First-principles data

## Co4Ag4CuRu3 (space group Cm)
DFT (r2SCAN) results
formation energy: 0.44 eV per atom

## Sr2AgAl (space group P2_1/m)
DFT (LDA) results
remark: doubtful: it includes the strain energy of another functional's geometry
formation energy: -0.23 eV per atom

## Pt2PdTeSe5 (space group Cm)
PET-OMat-S (machine-learned potential) results
remark: doubtful: it includes the strain energy of another functional's geometry
formation energy: -0.36 eV per atom

## Ga2AsBi (space group I-42d)
vdW-DF3-opt2 results
formation energy: -0.11 eV per atom

## Bi2S2Te (space group R-3m), ultrathin sheet, thickness 1 layer
MACE-MPA-0+D3(BJ) (machine-learned potential) results
formation energy: -0.29 eV per atom

## TaRh3 (space group P6_3/mmc)
rVV10 results
formation energy: -0.57 eV per atom

## BaCa2MgSe4 (space group Cmcm)
r2SCAN+rVV10 results
formation energy: -2.09 eV per atom

## Hg2Mg4SSe5 (space group Cm)
hybrid DFT (HSE06) results
formation energy: -1.04 eV per atom

## TiMo2NbTe7Se (space group Pm)
rev-vdW-DF2 results
formation energy: -0.40 eV per atom

## Au6InBi5 (space group R32)
TM results
remark: doubtful: it includes the strain energy of another functional's geometry
formation energy: -0.02 eV per atom

## LaPd2Ga (space group R-3m)
SevenNet-l3i5 (machine-learned potential) results
formation energy: -0.84 eV per atom

## Ag2SnS2Se (space group Cmc21)
DFT (r2SCAN) results
formation energy: -0.32 eV per atom

## HfPt2S3Se3 (space group Cm)
vdW-DF-C09 results
remark: doubtful: it includes the strain energy of another functional's geometry
formation energy: -0.74 eV per atom

## CsRbBr2F2 (space group I4mm)
MS1 results
remark: doubtful: it includes the strain energy of another functional's geometry
formation energy: -1.87 eV per atom

## Cs2Rb3CuSb2 (space group R3m)
hybrid DFT (HSE06) results
formation energy: -0.42 eV per atom

## CsI2 (space group C2/m)
DFT-PBEsol results
formation energy: -1.28 eV per atom

## Sr4Cd2Bi3Sb (space group Cm)
MACE-MPA-0 (machine-learned potential) results
formation energy: -0.75 eV per atom

## Mg2Ru2P (space group P4/mbm)
DFT (r2SCAN) results
formation energy: -0.47 eV per atom

## K5AuO2Te (space group P4/mmm)
r2SCAN+rVV10 results
remark: doubtful: it includes the strain energy of another functional's geometry
formation energy: -1.23 eV per atom

## Sc2MnRh3 (space group Cmmm)
optB88-vdW results
remark: doubtful: it includes the strain energy of another functional's geometry
formation energy: -0.81 eV per atom

## Mo3WSb6 (space group Cm)
SOGGA results
formation energy: 0.00 eV per atom

## Cu4Zn2SiGeS8 (space group Amm2)
DFT (r2SCAN) results
formation energy: -0.63 eV per atom

## Ti6Sn2O (space group P-3m1)
hybrid DFT (HSE06) results
remark: doubtful: it includes the strain energy of another functional's geometry
formation energy: -0.91 eV per atom

## Cs5AuAs2 (space group R-3m)
hybrid DFT (HSE06) results
formation energy: -0.43 eV per atom

## ScIn3Ga4O12 (space group C2/m)
hybrid DFT (HSE06) results
formation energy: -2.05 eV per atom

## Ca12Sn3SiO4 (space group P4/mmm)
DFT (r2SCAN) results
formation energy: -1.77 eV per atom

## ScPt2Si (space group Cmcm)
rSCAN results
remark: doubtful: it includes the strain energy of another functional's geometry
formation energy: -1.21 eV per atom

## MgRh2Zn3 (space group P2_1/m)
AM05 results
remark: doubtful: it includes the strain energy of another functional's geometry
formation energy: -0.37 eV per atom

## AgHg2GaSe4 (space group Ama2)
DFT-PBEsol results
formation energy: -0.30 eV per atom

## CaGeO3 (space group C2/c)
DFT (r2SCAN) results
formation energy: -2.52 eV per atom
experiment: CaGeO3 (triclinic, P-1): formation enthalpy = -1285.3 kJ/mol (298 K)

## SrNi2Si (space group Pmmn)
hybrid DFT (HSE06) results
remark: doubtful: it includes the strain energy of another functional's geometry
formation energy: -0.51 eV per atom

## Nb6Mn7 (space group R-3m)
DFT-PBEsol results
formation energy: -0.15 eV per atom